1. MgO, rhenium dopant on a magnesium site ($\mathrm{Re_{Mg}}$), within the relaxation time approximation at 300 K, 1 × 10^20 defects per cm^3, each with charge +2 and 3 unpaired electrons, no scattering by free carriers: HSE06 (partly with r2SCAN force constants) + T-matrix and Boltzmann transport (remark: the same calculation in r2SCAN missed its lab check on dopants that give free carriers; the defect's scattering is probably a little low; leaves out scattering by the defect's spin or reorientation) ν at 50% cumulative κ$_L$ 6.8 THz, mean free path below which phonons carry 50% of the heat 20 nm
2. Si, cobalt in an interstitial position ($\mathrm{Co_{i}}$), within the relaxation time approximation at 300 K, 1 × 10^20 defects per cm^3, each with charge +1 and 2 unpaired electrons, no scattering by free carriers: PBEsol (partly with r2SCAN force constants) + T-matrix and Boltzmann transport (remark: the same calculation in r2SCAN missed its lab check on dopants that give free carriers; leaves out scattering by the defect's spin or reorientation; sensitive to a small gap between the defect's levels) ν at 50% cumulative κ$_L$ 1.5 THz, mean free path below which phonons carry 50% of the heat 1500 nm
3. AlN, arsenic in an interstitial position ($\mathrm{As_{i}}$), charge state q = 0, spin S = 1/2, defect density 1×10²⁰ cm⁻³, relaxation time approximation at 300 K: PBEsol (partly with r2SCAN force constants) + T-matrix and Boltzmann transport (remark: the same calculation in r2SCAN missed its lab check; leaves out scattering by the defect's spin or reorientation) ν at 50% cumulative κ$_L$ 4.7 THz, mean free path below which phonons carry 50% of the heat 76 nm
4. 4H-SiC, rhenium dopant on a silicon site ($\mathrm{Re_{Si}}$), 4H stacking, hexagonal Si position, Q = +1, 2 unpaired electrons per defect, N$_{def}$ = 1·10²⁰ cm⁻³, RTA solution at 300 K without free-carrier scattering: r2SCAN + T-matrix and Boltzmann transport (remark: this method missed its lab check on dopants that give free carriers; the defect's scattering is probably a little low; leaves out scattering by the defect's spin or reorientation) ν at 50% cumulative κ$_L$ 5.8 THz, mean free path below which phonons carry 50% of the heat 120 nm
5. AlSb, sulfur dopant on an antimony site ($\mathrm{S_{Sb}}$), q = +1, defect density 1×10²⁰ cm⁻³, RTA at 300 K, without phonon-carrier scattering: PBEsol (partly with r2SCAN force constants) + T-matrix and Boltzmann transport (remark: the same calculation in r2SCAN missed its lab check on dopants that give free carriers; the defect's scattering is probably a little low) ν at 50% cumulative κ$_L$ 1.1 THz, mean free path below which phonons carry 50% of the heat 670 nm
6. GaP, arsenic in an interstitial position ($\mathrm{As_{i}}$), q = -1, defect density 1×10²⁰ cm⁻³, RTA at 300 K, without phonon-carrier scattering: r2SCAN + T-matrix and Boltzmann transport (remark: this method missed its lab check on dopants that give free carriers; the defect's scattering is probably a little low) ν at 50% cumulative κ$_L$ 1.2 THz, mean free path below which phonons carry 50% of the heat 230 nm
7. ZnInGaO$_4$ (space group R3m), strontium dopant on a zinc site ($\mathrm{Sr_{Zn}}$), ordered structure, neutral defects at 1 × 10²⁰ cm⁻³, 300 K, RTA: HSE06 (partly with r2SCAN force constants) + T-matrix and Boltzmann transport (remark: the same calculation in r2SCAN missed its lab check; the real, disordered material conducts heat much less well) ν at 50% cumulative κ$_L$ 1.5 THz, mean free path below which phonons carry 50% of the heat 110 nm